When Tl2AgIn3F12 (thallium silver indium fluoride) (R-3m) is calculated with r2SCAN meta-GGA, the volume is 17.3 Å³ per atom. When CaPdAs (calcium palladium arsenide) (I41md) is calculated with r2SCAN meta-GGA, the volume is 21.4 Å³ per atom.